First-principles data

Formula  Symmetry  Case  Theory  Work function [eV]
hexagonal NiHf₅Sb₃  P6₃/mcm  (0001) surface plane, no spin  DFT (r2SCAN)  3.44
trigonal In₂Mn₂Ge  P-3m1  (01-12) surface plane  DFT (r2SCAN)  4.15
Ti5CN4  C2/m  (101) surface  DFT (r2SCAN)  2.97
In4SbSe3  I4/mmm  (100) surface  r2SCAN+rVV10  4.32
HfTa2  P63/mmc  (11-22) surface  DFT (r2SCAN)  3.88
orthorhombic Y₂LaTe₄  Cmcm  (1 3 0) surface plane  r2SCAN+rVV10  3.17
ZrRhCu2  I4/mmm  (114) surface  r2SCAN+rVV10  4.29
orthorhombic GaAuCa  Pnma  (2 1 0) surface plane  DFT-PBEsol  3.39
trigonal Ga₂ZnLa₃  P-3m1  (10-10) surface plane  DFT (r2SCAN)  2.97
tetragonal BiIn₂Mg  P4/mmm  (1 0 3) surface plane  r2SCAN+rVV10  4.08
cubic Sn₇Ni₃  Im-3m  (2 1 1) surface plane, no spin  DFT (r2SCAN)  4.30
orthorhombic GaCa  Cmcm  (1 5 0) surface plane  r2SCAN+rVV10  2.93